Simulation summary

At the r²SCAN-D4/SMD//B3LYP-D4 level, the attack of OH⁻ on Si(CH2SiH3)F2-CH2SiH3 (a cluster representing SiC or SiCO) with Si–C cleavage in water (microsolvated by 3 extra waters, 1 mol/L etchant, associative route) (remark: this method missed its lab check) shows a Gibbs free energy of association of the separated reactants into the reactant complex at 25 °C of 28.1 kJ/mol, a free energy of TS1 (Si–O formation with H transfer) relative to the isolated reactants at 25 °C of 41.2 kJ/mol, a ΔG of the adduct intermediate with respect to the separate reactants at 25 °C of -20.0 kJ/mol, a Gibbs free energy of TS2 (Si–C bond cleavage with H transfer) relative to the separated reactants at 25 °C of 93.6 kJ/mol and a ΔG of the product complex vs. separated reactants (25 °C) of -106.2 kJ/mol.
At the HSE06 ΔSCF on r²SCAN+rVV10 geometries level, a surface O atom (bonded to H and Si, and to Zr of the adsorbate; level with the adsorbate-free surface's top heavy atom) beside the adsorbed product of the step O-Zr(NMe2)3* + H2O → O-Zr(NMe2)2(OH)* + HNMe2 (earlier: Zr(NMe2)4 binds at O-H and loses NMe2 as HNMe2) on α-cristobalite SiO2(101) surface with 4.9 single silanol groups per nm² (areal coverage of 0.61 per square nanometer) (remark: its lab check passed, but had no case like this; the product may have lower forms) shows an E_B(O 1s) (adsorbate-free surface E_vac = 0, calibrated to one experimental line) of 539.29 eV and a XPS chemical shift of O 1s from the substrate component of 1.34 eV.
According to r²SCAN ΔSCF, Rh on Si's site in zinc-blende SiGe (F-43m) (an ordered alloy, charge +1, atom: Ge with 1 Rh at 2.39 Å and 3 Si at 2.42 Å, 2.4 Å from the defect) (remark: such values missed their lab check; one k-point can split like atoms by about 0.3 eV) has an initial-state Ge 2p binding-energy shift with respect to the pristine crystal of 0.29 eV.
At the r²SCAN on r²SCAN+rVV10 geometries level, a surface Si atom (bonded to 3 Si, and to Si of the adsorbate; 1.1 Å below the adsorbate-free surface's top heavy atom) beside reacted SiCl2 (inserted into a surface Si-Si bond) on Si(100)-(2×1):H with H–Si–Si–H dimers (areal coverage of 0.85 per square nanometer) (remark: other products may be lower) shows a Bader atomic charge q(Si) in the electronic ground state of -0.05 e and a final-state partial charge on Si from Bader analysis, including the charge of the core hole of -1.50 e.
According to r²SCAN+rVV10, an inhibitor layer of methanesulfonic acid (bound by MeSO3H → CH3SO3* + ½ H2) on bare (110) face of tungsten (1.48 nm² periodic slab, molecular surface concentration 0.7 nm⁻²) has a van der Waals footprint of the molecules as a fraction of the surface area of 0.14, a maximum gap diameter, d_max of 9.7 Å and a mean thickness of the molecular layer, from the surface to each molecule's top atom of 4.8 Å.
At the ωB97M-V/SMD//B3LYP-D4 level, the aqueous cleavage of the Si-Si bond of SiH(SiH3)2-SiH3 (a cluster model of silicon) by HF2⁻ with NH4⁺ (3 further explicit waters, etchant at 1 mol/L, its parts already together, associative path) (remark: this method missed its lab check) shows a ΔE_el(separated reactants → reactant complex) of -25.1 kJ/mol, an electronic energy change from the separated reactants to the first transition state (forming the Si-F bond) of 32.2 kJ/mol, a relative electronic energy of the adduct intermediate (separated reactants set to zero) of 19.0 kJ/mol, an electronic energy of the second transition state relative to the separated reactants (Si-Si breaks and 2 H transfers) of 74.7 kJ/mol and a ΔE_elec of the product complex vs. separated reactants of -99.1 kJ/mol.
According to rev-vdW-DF2, the transfer of one Cl atom from SiCl3N(C(CH3)(NCH(CH3)2))(CH(CH3)2)* to the Si-terminated CoSi2(111) surface, leaving SiCl2N(C(CH3)(NCH(CH3)2))(CH(CH3)2)* (remark: this method missed its lab check; a lower, chelated state may have been missed) has a forward barrier E_a,fwd, referenced to the adsorbed reactant of 1.10 eV.
At the r²SCAN+rVV10 level, MoCl5 adsorbate on a clean RuO2(110) substrate (molecular adsorption, coverage 0.85 nm⁻²) (remark: this method missed its lab check; the slab's magnetism is unchecked; the slab's magnetism is probably much exaggerated; at best metastable, as a reacted form is lower in r2SCAN+rVV10) shows an adsorbate binding energy E_b (more negative = stronger binding) of -2.34 eV.
According to a collision-limit estimate on PBE0-D3(BJ), the gas-phase reaction [Ga(NCO)3]2 → 2 Ga(NCO)3 (remark: not checked against measurements) has a maximum possible log10 k∞ at 200 °C, k∞ in s⁻¹ of 2.2, a maximum possible log10 k∞ at 300 °C, k∞ in s⁻¹ of 5.1 and a maximum possible log10 k∞ at 400 °C, k∞ in s⁻¹ of 7.1.
At the PBEsol level, hydrogen displaced off-center from the silicon lattice site in MoSi2 (molybdenum disilicide) (I4/mmm, #139) (remark: not checked against measurements; may not be converged with the cell's size) shows a formation energy above that of the most favorable H site, at the Mo-rich extreme where the formation energy of a native defect falls to zero of 0.00 eV, a formation energy above that of the most favorable H site, at the Si-rich extreme where the formation energy of a native defect falls to zero of 2.59 eV and a ΔE_f relative to the most stable H site (midpoint chemical potentials) of 0.63 eV.
At the r²SCAN+rVV10 level, the reaction Ru(chd)(CO)3 → Ru(chd)(CO)2* + CO* (Ru(chd)(CO)3 = tricarbonyl(1,3-cyclohexadiene)ruthenium) at a full inhibitor layer of butanethiol (bound by BuSH → C4H9S* + ½ H2; 5.6 per nm²) on clean TiN (100) facet (supercell area of 1.78 nm²) (remark: not checked against measurements; from a constrained structure, not a true saddle; the reference layer relaxed to a lower form) shows an E_TS relative to the separated reactants of 6.42 eV and an inhibitor-induced shift in transition-state energy (inhibited minus uninhibited surface, each at its best site) of 7.34 eV.
At the LDA on r²SCAN+rVV10 geometries level, a slab model of the orthorhombic Pca21 HfO2 (011) surface (free-standing, 12 cation layers) (1 O²⁻ relocated to the positive face from the negative face for every 74 Å², 1 by 2 surface cell, polar direction parallel to c) (remark: not checked against measurements) shows an E_surf (mean of both faces) of 1.85 J m⁻², a ΔE vs. bulk monoclinic (P21/c) of 405.8 meV per cation, a total energy of the corresponding bulk phase relative to the bulk m-phase (P21/c) of 48.6 meV per cation, a reaction energy per pair of charges placed on the surfaces, relative to the clean slab (negative if favourable) of -3.684 eV and a vacuum level (VL) offset of the +P face with respect to the −P face of -0.05 eV.
According to r2SCAN, an O atom (bonded to 3 In and 1 Ga; 3.15 Å from the defect) at an O vacancy holding two H (charge +2; as one H on metal and a hydroxyl; the missing O was bonded to 2 In and 1 Zn; nearest metals In at 2.1 Å, In at 2.1 Å, Zn at 2.6 Å, Zn at 3.6 Å and Zn at 3.6 Å) in low-density amorphous InGaZnO4 (5.53 g/cm³) (remark: not checked against measurements; a learned potential made the glass; without the cell's charged background, about 0.2 eV higher per unit of positive charge; with the core hole its sign may differ) has a ΔE_B(O 1s, initial state) with respect to the pristine-film O average of 0.32 eV and an O 1s binding energy shift in the initial-state approximation, relative to the same atom without the defect of 0.09 eV.
At the BEEF-vdW on rescaled rev-vdW-DF2 geometries level, Ge in place of one Mo atom 0.7 Å below the Mo(111) surface (remark: the same calculation in rev-vdW-DF2 missed its lab check on pure metals) shows a Ge_Mo defect formation energy with chemical potentials from solid Ge and solid Mo of -0.91 eV and a segregation energy E_seg with respect to the same type of site at a depth of 5.2 Å (negative if this site is favoured) of -1.35 eV.
At the a collision-limit estimate on CCSD(T)//PBE0-D3(BJ) level, the gas-phase reaction B(OEt)3 → B(OEt)2 + OEt (remark: not checked against measurements) shows a maximum possible log10 k∞ at 200 °C, k∞ in s⁻¹ of -41.3, a maximum possible log10 k∞ at 300 °C, k∞ in s⁻¹ of -30.3 and a maximum possible log10 k∞ at 400 °C, k∞ in s⁻¹ of -22.6.
According to r2SCAN, H interstitial in amorphous In-Ga-Zn-O (In:Ga:Zn = 2:1:3) (E_F at CBM, ½H2 as reference state, 162-atom structure no. 2) (remark: a learned potential made the glass; the activation energy is too high, to judge by measurements) has a sum of the lowest formation energy and the long-range migration barrier, charge +1 of -0.23 eV.
According to rev-vdW-DF2, loss of one Cl atom from adsorbed Al(CH3O)Cl2 to the surface, forming Al(CH3O)Cl* and Cl*, on Al-terminated Al3Ta(110) (remark: this method puts whole depositions too far uphill) has an energy of reaction with all species adsorbed separately of 0.58 eV.
According to r²SCAN-D4/SMD//B3LYP-D4, the aqueous cleavage of the Si-N bond of Si(NH2)3-NHSi(OH)3 (a cluster model of silicon nitride) by water (helped by H3PO4) (3 further explicit waters, etchant at 1 mol/L, associative path) (remark: this method missed its lab check; the change with temperature is unreliable; probably overstates the barrier, as another protonated group would leave first; another path, with a much lower barrier, may be taken instead; ωB97M-V's Si-N barriers are far below those from measured etch rates) has a log10 of the Eyring rate constant per bond (s⁻¹) at 80 °C and 1 M etchant of -0.1 and a log10 of the Eyring rate constant per bond (s⁻¹) at 160 °C and 1 M etchant of 2.5.
According to ωB97M-V//r²SCAN+rVV10, N2O adsorbed on β-Si3N4(0001) with 6.0 OH and 6.0 NH per nm² (coverage 0.67 per nm², intact) (remark: not checked against measurements; the surface is metastable, as it has a lower form) has an adsorbate binding energy E_b (more negative = stronger binding) of -0.31 eV.
At the r2SCAN level, P substituting for Si at the (011) twin boundary in C54 TiSi2 (areal solute density 0.88 atoms/nm², lattice parameters ordered a < b < c) (remark: the solute's site lies off the boundary plane) shows a shortest P–Si interatomic distance of 2.46 Å, a shortest P–Ti interatomic distance of 2.50 Å, a Bader partial charge on the P solute of -1.19 e and a change in grain boundary normal expansion with respect to the clean boundary of -0.01 Å.
According to r2SCAN, an O atom (of a hydroxyl; neighbours In at 2.23 Å (which has 5 O), In at 2.26 Å (6 O), In at 2.31 Å (5 O); H at 0.995 Å; 1.0 Å from the defect) at interstitial H (charge +1; as a hydroxyl; nearest metals In at 2.6 Å, In at 2.6 Å, In at 2.7 Å, Ga at 2.8 Å and In at 3.0 Å) in amorphous phase of In-Ga-Zn-O with 4:2:3 cation stoichiometry (remark: not checked against measurements; a learned potential made the glass; without the cell's charged background, about 0.2 eV higher per unit of positive charge; with the core hole its sign may differ) has a ΔE_B(O 1s, initial state) with respect to the pristine-film O average of 0.96 eV and an O 1s binding energy shift in the initial-state approximation, relative to the same atom without the defect of 1.55 eV.
At the r²SCAN+rVV10 on rescaled rev-vdW-DF2 geometries level, Mg in place of one Al atom 4.9 Å below the Al/Sc-terminated Al3Sc(111) surface (remark: the same calculation in rev-vdW-DF2 missed its lab check on pure metals) shows a Mg_Al defect formation energy with chemical potentials from solid Mg and solid Al of 0.62 eV.
According to RPA+rSE@PBEsol//r²SCAN+rVV10, H2O adsorbate on a clean bixbyite Y2O3(111) slab (molecular adsorption, coverage 0.52 nm⁻²) (remark: not checked against measurements; at best metastable, as a reacted form is lower in r2SCAN+rVV10) has an adsorbate binding energy E_b (more negative = stronger binding) of -0.95 eV.
At the rev-vdW-DF2 level, atomic O on the stepped Ir(211) surface (weakest-bound of 7 O_ads per cell (9.6 nm⁻²), lowest-energy site, the rest coadsorbed) shows a vertical position of O above the clean surface's outermost atoms of 0.89 Å, a distance between O and the closest Ir atom of 2.03 Å, a distance between O and its nearest O neighbour in the adsorbed layer of 2.99 Å and a QTAIM charge of O of -0.67 e.